We ran LDA on BiIn₃Sb₂Te₉ in P1 and found that its calculated ε(lowest unoccupied) − ε(highest occupied) is 0.000 eV.
We ran HSE06 on a neutral missing O atom (v(O)) in Sr₅Cu₂O₈ in I4/mmm (45-atom supercell) and found that its calculated ε(lowest unoccupied) − ε(highest occupied) is 1.031 eV, its net spin magnetisation per cell is 2 Bohr magnetons and its max. atomic spin moment ms is 0.628 Bohr magnetons.